Compound; Functional; Remark; Result
rhombohedral LiCoO2(0001)/ferroelectric orthorhombic ZrO2(210); r²SCAN+rVV10; -; "work of separation W_sep 1.72 J/m2; minimum distance across the interface d_min 1.75 Å; interface dipole potential -2.30 eV"
MoSi2-type TaNi2(001)/monoclinic Sc2Si2O7(010); r²SCAN+rVV10; this method failed a lab check: work of separation; work of separation W_sep 1.54 J/m2
cubic Ir(100)/cubic FeRh(100); r²SCAN+rVV10; -; "work of separation W_sep 5.10 J/m2; minimum distance across the interface d_min 2.42 Å; interfacial contact potential 2.13 eV"
Pm-3m Cu3Au(111) on P63/mmc Ti2AlC(0001); r²SCAN+rVV10; -; "work of separation W_sep 4.13 J/m2; minimum distance across the interface d_min 2.55 Å; interfacial contact potential 0.171 eV"
fcc Ag(111)/trigonal Cs2PtC2(10-10); r²SCAN+rVV10; this method failed a lab check: work of separation; work of separation W_sep 0.419 J/m2
cubic PbSe(110)/orthorhombic FeP2(010), fit 2; r²SCAN+rVV10; -; "work of separation W_sep 0.644 J/m2; minimum distance across the interface d_min 2.28 Å; interface dipole potential -1.04 eV"
SiC(110) [F-43m]/cubic NaF(100); r²SCAN+rVV10; -; "work of separation W_sep 0.695 J/m2; minimum distance across the interface d_min 1.70 Å; interface dipole potential 2.32 eV"
tetragonal Sn(101)/WC-type ZrTe(11-20); r²SCAN+rVV10; -; "work of separation W_sep 1.36 J/m2; minimum distance across the interface d_min 2.86 Å; interfacial contact potential 0.485 eV"
orthorhombic Bi2S3(100)/tetragonal SnO2(100); r²SCAN+rVV10; -; "work of separation W_sep 0.393 J/m2; minimum distance across the interface d_min 2.42 Å; interface dipole potential -1.24 eV"
monoclinic Pt5Se4(001)/rhombohedral LaCuO3(10-14); r²SCAN+rVV10; -; "work of separation W_sep 1.07 J/m2; minimum distance across the interface d_min 1.74 Å; interfacial contact potential -0.830 eV"
orthorhombic YGe(111)/tetragonal Ga2AsP(100) [zincblende (110)]; r²SCAN+rVV10; this method failed a lab check: work of separation; work of separation W_sep 1.47 J/m2
tetragonal AlGaAs2(100) [zincblende (110)]/orthorhombic Sb2Se3(100); r²SCAN+rVV10; -; "work of separation W_sep 0.809 J/m2; minimum distance across the interface d_min 2.44 Å; interface dipole potential 0.149 eV"
rhombohedral KErS2(10-11)/cubic Si(100); r²SCAN+rVV10; -; "work of separation W_sep 1.05 J/m2; minimum distance across the interface d_min 2.22 Å; interface dipole potential -2.17 eV"
cubic ScPtSb(110)/cubic Si(110); r²SCAN+rVV10; -; "work of separation W_sep 2.13 J/m2; minimum distance across the interface d_min 2.38 Å; interface dipole potential -0.880 eV"
orthorhombic KAuO2(011)/TiO2(110) [P42/mnm], fit 3; r²SCAN+rVV10; -; "work of separation W_sep 0.620 J/m2; minimum distance across the interface d_min 1.93 Å; interface dipole potential -1.11 eV"
P6/mmm TaB2(0001) on Cmce CoGe2(201); r²SCAN+rVV10; -; "work of separation W_sep 4.28 J/m2; minimum distance across the interface d_min 2.50 Å; interfacial contact potential 0.0611 eV"
cubic Gd2O3(110)/tetragonal CdZnTe2(112) [zincblende (110)]; r²SCAN+rVV10; -; "work of separation W_sep 0.588 J/m2; minimum distance across the interface d_min 1.96 Å; interface dipole potential -1.75 eV"
triclinic HfZrO4(001) [baddeleyite (001)]/orthorhombic GeAsSe(001); r²SCAN+rVV10; -; "work of separation W_sep 0.510 J/m2; minimum distance across the interface d_min 2.90 Å; interface dipole potential 0.721 eV"
P21/m In6S7(101) on P63/mmc InSe(0001); r²SCAN+rVV10; -; "work of separation W_sep 0.218 J/m2; minimum distance across the interface d_min 3.17 Å; interface dipole potential 0.318 eV"
cubic Rb2Te(111)/tetragonal KAlF4(001); r²SCAN+rVV10; -; "work of separation W_sep 0.382 J/m2; minimum distance across the interface d_min 2.75 Å; interface dipole potential 1.66 eV"
cubic Cu3Au(111)/tetragonal TeO2(100); r²SCAN+rVV10; this method failed a lab check: work of separation; work of separation W_sep 0.540 J/m2
trigonal SnS2(0001)/trigonal CaMg2N2(0001); r²SCAN+rVV10; -; "work of separation W_sep 0.719 J/m2; minimum distance across the interface d_min 2.64 Å; interface dipole potential 1.63 eV"
orthorhombic Ag3Sn(100)/cubic Na2S(111); r²SCAN+rVV10; this method failed a lab check: work of separation; work of separation W_sep 0.424 J/m2
monoclinic Ba3P14(010)/tetragonal Ga2AsP(100) [zincblende (110)]; r²SCAN+rVV10; -; "work of separation W_sep 0.740 J/m2; minimum distance across the interface d_min 2.19 Å; interface dipole potential -0.0822 eV"